{"formula": "freestanding (110)-oriented film of rocksalt GaN (Fm-3m, 10 cation layers thick)", "case": "2×2 cell, with 5 H2O taken up on each face per 50 Å² cell", "xc": "r2SCAN+rVV10", "remark": "not checked against measurements", "interlayer relaxation between cation layers 1 and 2 relative to the bulk (numbered from the surface, averaged over both faces) [%]": 31.4, "interlayer relaxation between cation layers 2 and 3 relative to the bulk (numbered from the surface, averaged over both faces) [%]": 3.2, "interlayer relaxation between cation layers 3 and 4 relative to the bulk (numbered from the surface, averaged over both faces) [%]": -0.9, "interlayer relaxation between cation layers 4 and 5 relative to the bulk (numbered from the surface, averaged over both faces) [%]": 0.3, "interlayer relaxation between cation layers 5 and 6 relative to the bulk (numbered from the surface, averaged over both faces) [%]": -0.5}
{"formula": "hydroxylated monoclinic HfO2(-111), with 2.3 terminal OH and 2.3 bridging OH per nm²", "case": "band of the bend of OH bonded to two Hf (mixed with the antisymmetric Mo-O stretch of O bonded to Hf and Mo; the 3rd highest in wavenumber of 4 such; one mode per cell) at the reacting site before the step O-H* + O-MoO2Cl* → (O)2MoO2* + HCl (earlier: MoO2Cl2 binds at O-H and loses Cl as HCl), 1.3 nm² cell", "xc": "r2SCAN+rVV10", "remark": "such values missed their lab check in r2SCAN+rVV10; other bonds also changed, which the equation doesn't show", "band position (harmonic approximation) [cm^-1]": 843, "harmonic freq. (deuterated, H → D) [cm^-1]": 617}
{"formula": "Mo((CH3)3CN)2Cl2 adsorbed on Mo(110) precovered with 9.1 O per nm²", "case": "1.75 nm² cell", "xc": "optB88-vdW//rev-vdW-DF2", "remark": "the same calculation in rev-vdW-DF2 missed its lab check on clean surfaces; an adsorbed state may be short-lived; it may split as it lands", "ΔE_ads (negative for stable adsorption) [eV]": -4.11, "adsorption energy relative to that on the clean surface (positive = destabilized) [eV]": 1.43}
{"formula": "glassy LaAlO3", "case": "reaction Al-O + H2 → Al-H + H-O of one molecule with one Al-O bond, at one 1.78 Å bond picked for a low transition state, with the attacked Al bonded to 4 O, and the leaving O to 3 Al and 1 La at angles of 91°, 92° and 175° to the bond", "xc": "r2SCAN+rVV10", "remark": "barely checked against measurements; a learned potential made the glass; probably about 0.2 eV too low, to judge by coupled cluster on molecules; the search is unsure in glasses with a metal; the attacked bond doesn't fully break", "saddle-point energy (isolated molecule + pristine glass taken as zero) [eV]": 0.89, "E_a (from the molecule's lowest state next to the bond) [eV]": 0.91}